First-principles data

CdSn2S3 (I4/mmm, tetragonal) | r2SCAN+rVV10 | DOS near E_F (about ±0.4 eV) 0.063 states/eV per atom
B2S2O9 (C2), sheet, 1 layer | r2SCAN+D3(BJ) | energy of cleavage 0.2 J/m^2
MoRu4Al3 (P4/mmm, tetragonal), neutral missing Ru atom, simulation box of 32 atoms | GGA-PBEsol | DOS near E_F (about ±0.4 eV) 0.462 states/eV per atom
ordered W0.4Mo0.6S0.4Se1.6, two-dimensional (2D) nanosheet | mTASK | IP 5.3 eV
hexagonal Sb2Te (P-3m1), Rh substituting for Sb (site 1 of 3), 1 in 24 | HSE06+D3(BJ) | DOS near E_F (about ±0.4 eV) 0.248 states/eV per atom
Ba2HfSe4 (I4/mmm, tetragonal), (100) slab, slab thickness = 10.2 Å | GGA-PBEsol | calculated min. direct gap 1.301 eV
Ag2AlBS4 (I-4, tetragonal), In-on-B substitution, substitution level 1/5 | DFT-LDA | calculated maximum bandgap in the neighbourhood of the Fermi energy 1.592 eV | calculated energy gap between occupied and unoccupied states 1.592 eV
YSc2Pd3 (P4/mmm, tetragonal), (110) slab, slab thickness = 9.4 Å | r²SCAN | mean nearest-neighbour distance 2.749 Å | slab thickness between the outermost nuclei 7.488 Å | shortest interatomic distance d_min 2.679 Å
LiLa2MoO6 (P21/c), neutral Li vacancy, 40-atom cell, from the pure elements | r²SCAN | formation energy E_f 2.7 eV
Ti4Fe (I4/m) | MACE-MPA-0 (machine-learned potential) | lowest q = 0 optical phonon frequency ν_opt (minus sign if imaginary) 82.64 1/cm
Pd2Ge (P31m, trigonal), Sn-on-Pd substitution (11-fold site), substitution level 1/18 | optPBE-vdW | DOS near E_F (about ±0.4 eV) 0.255 states/eV per atom
InGeTe3 (P2_1/m, monoclinic), (010) slab, slab thickness = 4.2 Å | PET-OMAD-S (machine-learned potential) | surface energy γ 0.2 J/m^2
L12 TiCo3 | PBEsol+DMFT | highest long-lived on-site d-electron moment in the paramagnetic (PM) phase 0.373 μB | maximum instantaneous local moment of a d shell 1.617 μB
ScZr7 (Immm, orthorhombic), (010) slab, slab thickness = 9.8 Å | PET-OMAD-S (machine-learned potential) | surface energy γ 1.8 J/m^2
Ba2ZnBi2 (Cmc2_1, orthorhombic), (100) slab, slab thickness = 7.3 Å | HSE | IP 3.6 eV
Ga6PAs5 (Pm), Si substituting for Ga (site 3 of 6), 1 in 12 | WC (remark: doubtful: it includes the strain energy of another functional's geometry) | energy of substitution 1.1 eV